Calculated properties

NiBr2 (nickel dibromide), S on the Br site (S_Br) in a sheet, 1 in 24 by HSE (remark: doubtful: the run may have ended in a false, metastable or unconverged electronic or spin state) -> conduction band minimum below the vacuum level 5.74 eV